First-principles data

We ran r2SCAN on Si at the Σ5 [001] symmetric tilt grain boundary with (310) boundary plane in fcc Cu (solute in place of Cu, solute density per area 2.47 nm⁻²) and found that its d_min(Si-Cu) is 2.38 Å, its silicon solute charge by Bader partitioning is 0.10 e and its dilation normal to the GB plane relative to the clean GB is 0.00 Å.

When a native silicon interstitial in beta-silicon nitride (charge +1, spin 1/2, about S6 symmetry, nucleus: N with 3 Si at 1.73 to 1.74 Å, 3.25 Å from the atom with the most spin, mean of 6 alike) is calculated with r²SCAN on HSE06 geometries, the e²Qq/h (¹⁴N) is -2.31 MHz and the local spin population from Voronoi analysis is 0.022 electrons.

When interstitial O next to interstitial O in cubic Y2O3 (Ia-3) (in its lowest form at each charge) is calculated with r2SCAN (remark: not checked against measurements), the minimum principal component of the elastic dipole tensor for q = 0 (positive = expansive) is 4.6 eV, the middle principal value of the elastic dipole tensor Pij at q = 0 (positive = expands the crystal) is 16.2 eV and the largest principal value of the elastic dipole tensor in charge state 0 (positive for lattice expansion) is 19.7 eV.

When wurtzite Al0.75Sc0.25N alloyed with La at 8.33% of the cation sites ((0001) film with εxx = εyy = +1% in the film plane, one Al32Sc12La4N48 SQS supercell, all dipoles reversed together via the layered hexagonal structure) is calculated with r2SCAN (remark: the same calculation in r2SCAN+rVV10 missed its lab check; real films switch at far lower fields), the Ec,int from the path's maximum slope, forward direction is 25.4 MV/cm and the Ec,int from the path's maximum slope, backward direction is 24.2 MV/cm.

When aqueous-phase [VO(OH)3(H2O)]− (trigonal bipyramidal, doublet) is calculated with B3LYP-D4/C-PCM with 12 explicit outer waters, the average vanadium–oxo bond length is 1.629 Å, the mean V–O(hydroxo) distance is 1.932 Å, the average V–Ow bond distance is 2.090 Å, the average hydrogen-bond number ⟨NHB⟩ (donor: solute, acceptor: outer waters) is 5 and the average number of hydrogen bonds accepted from outer-sphere water molecules is 7.

When a free-standing (101) film of 12 cation layers cut from polar orthorhombic (Pca21) Hf0.5Zr0.5O2 (polar axis c, Hf and Zr in alternate planes, bare) is calculated with r²SCAN+rVV10 (remark: not checked against measurements; it may have no barrier to the lower form; only metastable), the mean M–(μ_2-O) bond distance on the face with positive bound charge is 2.01 Å, the average Bader charge of 2-fold coordinated O on the positive polar surface is -1.25 e, the mean M–(μ_3-O) bond distance on the face with positive bound charge is 2.14 Å and the average Bader charge of 3-fold coordinated O on the positive polar surface is -1.32 e.

When interstitial oxygen diffusion in rhodium silicide (No. 62) (along the fastest direction [010], p(O2) = 1 bar, assuming a dilute solution and no compound formation) is calculated with PBEsol + harmonic transition-state theory on rescaled r²SCAN geometries and vibrations (remark: not checked against measurements; rough, as the barrier is comparable to kT), the log10 P (permeability in atoms/m/s, T = 100 °C) is 10.7, the log10 P (permeability in atoms/m/s, T = 400 °C) is 13.7 and the log10 P (permeability in atoms/m/s, T = 800 °C) is 15.2.

We ran rev-vdW-DF2 on AlH(CH3)Br* on γ-TiAl(110) with Al termination (remark: this method missed its lab check; some starts fell apart, so it may be short-lived) and found that its adsorption energy ΔE_ads (exothermic negative) is -1.83 eV and its E_form using solid Al and HBr, CH4 and H2 gases as references is -1.85 eV.

We ran r²SCAN+rVV10 on a BN monolayer on a polar CuBiP2Se6 monolayer (√7×√7 on 1×1 cells, rotated by 19°, the polar layer strained to fit, as the polar layer's dipole switches from away from BN to toward it) (remark: not checked against measurements) and found that its change in areal energy density is -0.80 meV Å⁻², its shift of the electrostatic potential in the vacuum above relative to that in the vacuum below is 0.583 V, its change in the valence band discontinuity ΔEv (BN minus polar layer) is -0.269 eV and its shift in mean atomic-site electrostatic potential of BN with respect to that of the polar layer is 0.300 V.

When L12 Cu3Au (r²SCAN geometry) is calculated with r²SCAN + Boltzmann transport with a constant relaxation time (remark: this method missed its lab check on Hall coefficients for a constant mean free path; the mean Hall coefficient's sign depends on the scattering that is assumed), the 295 K ordinary Hall coeff. (low field, − for electrons, + for holes) is 0.133 ×10⁻¹⁰ m³/C.

When hafnium-site zirconium in monoclinic hafnium oxide (charge -1, spin 1/2, about C1 symmetry, nucleus: Zr with 7 O at 2.11 to 2.30 Å, part of the defect and with the most spin) is calculated with HSE06 (remark: not checked against measurements), the ⁹¹Zr nuclear quadrupole coupling constant (NQCC) is -25.7 MHz and the η is 0.71.

When the etch step (*O)2SiF2 + FNO(g) → (*O)SiF3 + *ONO (FNO breaking the Si-O back bond) on α-quartz SiO2(0001) with 9.7 geminal silanols per nm² (1.44 nm² cell) is calculated with r²SCAN+rVV10, the slab HOMO energy vs. vacuum before the reaction step is -8.17 eV, the energy of the lowest unoccupied state of the initial slab, referenced to vacuum is -1.95 eV and the change in surface-normal dipole per cell with products adsorbed vs. the pre-reaction surface (outward positive) is 0.14 e Å.

When CH3CH* + O* → CH2CH* + OH* on Mo(110) is calculated with rev-vdW-DF2 (remark: not checked against measurements), the surface reaction energy ΔE, each adsorbate in its own cell is 0.44 eV.

We ran HSE06 (partly with r²SCAN force constants) + T-matrix on carbon-site oxygen in 3C-silicon carbide (q = +1, 1 unpaired spin) (remark: not checked against measurements; the defect's scattering is probably a little low; a weak resonance can come from the cell's size; leaves out scattering by the defect's spin or reorientation) and found that its resonance frequency for phonon scattering is 4.9 THz.

When RuCp adsorbed on Ru(0001) precovered with 3.9 O per nm² (surface cell area 1.02 nm²) is calculated with r²SCAN+rVV10//rev-vdW-DF2 (remark: the same calculation in rev-vdW-DF2 missed its lab check on clean surfaces), the E_f [reference phases: Ru(s), CH4(g), H2(g)] is 6.09 eV and the ΔE_ads relative to the clean surface (positive = weaker adsorption) is 0.64 eV.

When SiCl2OH* → SiCl2* + OH* on Si-terminated tetragonal MoSi2(112) is calculated with rev-vdW-DF2, the breaking O-Si bond distance at the TS is 2.10 Å, the absolute value of the transition-state imaginary frequency, frozen slab is 103 cm⁻¹, the net Bader charge on the adsorbate in the activated complex is -0.66 e and the zero-point energy correction to the forward activation energy is -0.02 eV.